formula; symmetry; case; functional; computed bandgap energy [eV]
MgAu2ZnAl(11-20); P3m1; 8.9 Å thin film; HSE06; 0.00
ScInS2(11-20); R-3m; 5.5 Å thin film; TASK; 1.25